Computed values

Crystal & Symmetry & Method & Result \\
\hline
CoFe$_{3}$Ni$_{2}$ & Cmmm & r2SCAN & states at the Fermi level 0.70 per eV per atom \\
As$_{4}$Ir$_{3}$La$_{2}$Pt & P$\bar{4}$m2 & r2SCAN & electrons per atom (filled shells, Pt 5d) 8.8; band centre from the Fermi level (filled shells, Pt 5d) -3.77 eV; electrons per atom (filled shells, As 4s) 1.5; band centre from the Fermi level (filled shells, As 4s) -12.13 eV; electrons per atom (filled shells, As 4p) 3.4; band centre from the Fermi level (filled shells, As 4p) -4.66 eV \\
BiInNi$_{2}$Ti$_{2}$ & I$\bar{4}$2d & r2SCAN & gap slope with pressure 3.2 meV/GPa; theoretical gap slope with log volume -0.40 eV; theoretical least direct gap slope with log volume -0.40 eV; hydrostatic bulk modulus 124 GPa \\
Ca$_{2}$GePd & P2$_{1}$/m & r2SCAN & unscreened plasma energy of free electrons 2.09 eV; least unscreened plasma energy over polarisations 0.95 eV; lowest plasmon 11.51 eV; plasmonic quality −ε1/ε2 at 633 nm 0.15; sunlight absorbed by an opaque piece 50 %; daylight through a 10 nm film 39 % \\